{"formula": "Si2CGe", "sg": "P-4m2", "xc": "optB88-vdW", "formation energy [eV per atom]": 0.3}
{"formula": "AgFeGa4Se8", "sg": "C2", "case": "+6.75% shear strain between [010] and [100]", "xc": "GGA-PBE", "density of states within about 0.4 eV of the Fermi level [states/eV per atom]": 0.361, "spin polarisation near the Fermi level [%]": -6.12, "largest spin moment on one atom [μB]": 3.216, "energy relative to the unstrained cell [meV/atom]": 7.848, "shear stress [GPa]": 1.491}
{"formula": "AgW3", "sg": "P2/m", "case": "-0.5% (001) biaxial strain", "xc": "GGA-PBE", "lattice constant a [Å]": 2.687, "lattice constant b [Å]": 4.528, "lattice constant c [Å]": 5.496, "density [g/cm³]": 16.70, "mean distance to the nearest neighbour [Å]": 2.687, "shortest distance from Ag to its first shell of neighbours [Å]": 2.687}
{"formula": "Pd8In2Se", "sg": "P4/mmm", "case": "+2.25% shear strain between [100] and [001]", "xc": "LDA", "mean distance to the nearest neighbour [Å]": 2.626, "shortest distance from In to its first shell of neighbours [Å]": 2.742, "longest distance from In to its first shell of neighbours [Å]": 2.830}
{"formula": "Sn2GeSi3N8", "sg": "Pm", "case": "-3% biaxial strain in the (010) plane", "xc": "PBE0@PBE", "calculated smallest direct gap [eV]": 4.226}
{"formula": "N2OSiTi", "sg": "Cc", "xc": "GGA-PBE", "remark": "without LO-TO splitting", "highest zone-center phonon frequency [cm⁻¹]": 931}
{"formula": "Co5Ge3NiSi3", "sg": "Imm2", "xc": "WC", "calculated band gap [eV]": 0.0}
{"formula": "OPb", "case": "freestanding sheet", "xc": "GGA-PBEsol", "ionization potential [eV]": 4.8}
{"formula": "Ca2LiO6Os", "sg": "Fm-3m", "case": "pressurized to 6 GPa", "xc": "PET-OMAD-S (machine-learned potential)", "volume [Å³ per atom]": 10}
{"formula": "O10Ta3V", "sg": "Pmm2", "xc": "PET-OMat-S (machine-learned potential)", "volume [Å³ per atom]": 12}
{"formula": "SrGaGeH", "sg": "P3m1", "case": "-2% biaxial strain in the (10-10) plane", "xc": "GGA-PBEsol", "lowest optical phonon at the zone centre (negative if imaginary) [cm⁻¹]": 123.9}
{"formula": "Cs2Tl2BrCl5", "sg": "I4mm", "case": "-1.2% uniaxial strain along [100]", "xc": "GGA-PBEsol", "calculated smallest direct gap [eV]": 1.314}
{"formula": "Co5Fe2Ni", "sg": "P4/mmm", "case": "under uniaxial strain of +2% in the [001] direction", "xc": "PW91", "density of states within about 0.2 eV of the Fermi level [states/eV per atom]": 1.114, "spin polarisation near the Fermi level [%]": -64.12, "largest spin moment on one atom [μB]": 2.413}
{"formula": "SZn", "sg": "P6_3mc", "case": "-0.8% (11-20) biaxial strain", "xc": "GGA-PBEsol", "energy relative to the unstrained cell [meV/atom]": 1.311, "mean in-plane stress, positive in tension [GPa]": -1.129}
{"formula": "Cu2O4SnZn", "sg": "P-3m1", "case": "-2.4% (0001) biaxial strain", "xc": "rigid-ion Morse (force field)", "volume [Å³ per atom]": 13}
{"formula": "In4Ga4SSe7", "sg": "P3m1", "case": "+1.5% biaxial strain in the (0001) plane", "xc": "r2SCAN+D3(BJ)", "hole mass (harmonic mean over directions) [m_e]": 0.346, "energy relative to the unstrained cell [meV/atom]": 3.552, "mean in-plane stress, positive in tension [GPa]": 1.448}
{"formula": "O4SbV", "sg": "I-4m2", "xc": "GGA-PBE", "remark": "not the ground state", "density of states within about 0.2 eV of the Fermi level [states/eV per atom]": 0.309, "spin polarisation near the Fermi level [%]": 68.93, "largest spin moment on one atom [μB]": 1.921}
{"formula": "Fe2MnPd", "sg": "P3m1", "case": "+2% (0001) biaxial strain", "xc": "r²SCAN", "remark": "not the ground state", "net magnetic moment [μB per atom]": 2.4}
{"formula": "Hf2PdH2", "sg": "I4/mmm", "xc": "revTPSS", "density of states within about 0.2 eV of the Fermi level [states/eV per atom]": 0.669}
{"formula": "ZrTi3O8", "sg": "P2/m", "case": "-3% biaxial strain in the (010) plane", "xc": "r²SCAN", "longest distance from O to its first shell of neighbours [Å]": 2.062, "strain normal to the (010) plane [%]": 2.288}
{"formula": "β-GeTe", "expt.": "GeTe (amorphous): optical gap = 0.52 eV (298 K, photon energy where absorption coefficient is 100 cm-1)", "xc": "HSE", "calculated band gap [eV]": 0.3}
{"formula": "BiCa2O6Ta", "sg": "Pmm2", "xc": "GGA-PBE", "mean electron effective mass [electron masses]": 2.27}
{"formula": "O3TiZn", "sg": "C2/m", "xc": "GGA-PBEsol", "bulk modulus [GPa]": 126}
{"formula": "Pb3ZrTi2O9", "sg": "P4mm", "xc": "GGA-PBEsol", "lattice constant a [Å]": 3.953, "lattice constant c [Å]": 12.59, "density [g/cm³]": 8.037, "mean distance to the nearest neighbour [Å]": 2.044}
{"formula": "AlAs4GaSc2", "sg": "P4/mmm", "xc": "PET-MAD-S 1.6 (machine-learned potential)", "remark": "without LO-TO splitting", "highest zone-center phonon frequency [cm⁻¹]": 248}
{"formula": "AsCaNbO6", "sg": "P312", "xc": "MACE-MPA-0 (machine-learned potential)", "lowest optical phonon at the zone centre (negative if imaginary) [cm⁻¹]": 75.70}
{"formula": "Ba7CaO24Zr8", "sg": "Pm-3m", "xc": "HSE06@PBE", "calculated band gap [eV]": 5.0}
{"formula": "BaO6Ru2Sr", "sg": "I-42m", "xc": "GGA-PBE", "density [g/cm³]": 6.782, "mean distance to the nearest neighbour [Å]": 2.141, "lattice constant a [Å]": 5.633, "lattice constant c [Å]": 8.072, "mean distance from the Ba site to its 4 nearest neighbours [Å]": 2.711}
{"formula": "Cu3Ni", "sg": "Pm-3m", "xc": "GGA-PBE", "volume [Å³ per atom]": 12}
{"formula": "Pb2Rh3S2", "sg": "R-3m", "case": "-1% (0001) biaxial strain", "xc": "LDA", "volume [Å³ per atom]": 18}
{"formula": "cubic perovskite AlO3Y", "sg": "Pm-3m", "xc": "GGA-PBEsol", "hole mass (harmonic mean over directions) [m_e]": 0.727, "shear modulus (Hill average) [GPa]": 147.0, "Young's modulus (Hill average) [GPa]": 358.8, "elastic constant C11 [GPa]": 398.8, "elastic constant C12 [GPa]": 121.0}
{"formula": "stishovite (SiO2)", "sg": "P42/mnm", "xc": "non-SCC DFTB (tight binding)", "energy relative to the P6322 structure [meV/atom]": 154.4}